Simulation summary

formula	system	theory	remark	initial-state O 1s binding energy relative to the average for oxygen in the defect-free film [eV]	O 1s binding energy shift in the initial-state approximation, relative to the same atom without the defect [eV]
low-density amorphous InGaZnO$_4$ (5.24 g/cm³)	O atom (bonded to 1 In, 1 Ga and 1 Zn; 3.88 Å from the defect) at an O vacancy holding one H (charge +1; as H on metal; the missing O was bonded to 1 In, 1 Ga and 1 Zn; nearest metals Zn at 1.8 Å, In at 2.0 Å, Ga at 2.8 Å, Zn at 3.0 Å and Zn at 3.3 Å)	r²SCAN	not checked against measurements; a learned potential made the glass; the structure isn't a minimum in HSE06; without the cell's charged background, about 0.2 eV higher per unit of positive charge; with the core hole its sign may differ	-0.19	-0.05
amorphous In-Ga-Zn oxide (In:Ga:Zn = 2:2:1)	O atom (bonded to 1 In, 1 Ga and 1 Zn; 3.74 Å from the defect) at interstitial H (charge -1; as a hydroxyl; nearest metals In at 2.6 Å, In at 2.6 Å, In at 2.8 Å, Zn at 3.1 Å and In at 3.2 Å)	r²SCAN	not checked against measurements; a learned potential made the glass; metals trap two of the electrons, and in HSE06 such forms are almost never as stable as charge +1; includes a lasting rearrangement of the glass; without the cell's charged background, about 0.2 eV higher per unit of positive charge; with the core hole its sign may differ	0.17	0.01
a-InGaZnO (In:Ga:Zn = 1:1:2)	O atom (bonded to 1 In, 1 Ga and 1 Zn; 3.19 Å from the defect) at an O vacancy holding one H (charge -1; as H on metal; the missing O was bonded to 1 In and 2 Zn; nearest metals Zn at 1.6 Å, Zn at 1.9 Å, In at 2.0 Å, Zn at 3.0 Å and Zn at 3.1 Å)	r²SCAN	not checked against measurements; a learned potential made the glass; it may ionize in a larger cell; metals trap two of the electrons, and in HSE06 such forms are almost never as stable as charge +1; without the cell's charged background, about 0.2 eV higher per unit of positive charge; with the core hole its sign may differ	-0.24	-0.08
amorphous In-Ga oxide (In:Ga = 1:5)	O atom (bonded to 1 In and 2 Ga; 2.64 Å from the defect) at an O vacancy holding one H (charge -1; as H on metal; the missing O was bonded to 3 Ga; nearest metals Ga at 1.6 Å, In at 1.8 Å, Ga at 2.1 Å, Ga at 3.1 Å and Ga at 3.4 Å)	r²SCAN	not checked against measurements; a learned potential made the glass; metals trap two of the electrons, and in HSE06 such forms are almost never as stable as charge +1; without the cell's charged background, about 0.2 eV higher per unit of positive charge; with the core hole its sign may differ	-0.41	0.17
a-InGaZnO (In:Ga:Zn = 2:1:1)	O atom (bonded to 2 In, 1 Ga and 1 Zn; 3.82 Å from the defect) at an O vacancy holding two H (charge 0; as two H on metals; the missing O was bonded to 2 In and 2 Zn; nearest metals Zn at 2.0 Å, In at 2.1 Å, In at 2.2 Å, Zn at 2.5 Å and Zn at 3.4 Å)	r²SCAN	not checked against measurements; a learned potential made the glass; with the core hole its sign may differ	0.53	-0.24
a-InGaZnO (In:Ga:Zn = 4:2:3)	O atom (neighbours Ga at 1.89 Å (which has 4 O), Zn at 1.97 Å (4 O), In at 2.13 Å (5 O), In at 2.21 Å (5 O); 2.91 Å from the defect) at an O vacancy (charge +2; the missing O was bonded to 1 In, 1 Ga and 2 Zn; nearest metals Zn at 2.1 Å, In at 2.5 Å, Ga at 2.6 Å, Zn at 2.7 Å and Zn at 3.5 Å)	r²SCAN	not checked against measurements; a learned potential made the glass; includes a lasting rearrangement of the glass; without the cell's charged background, about 0.2 eV higher per unit of positive charge; with the core hole its sign may differ	1.34	1.67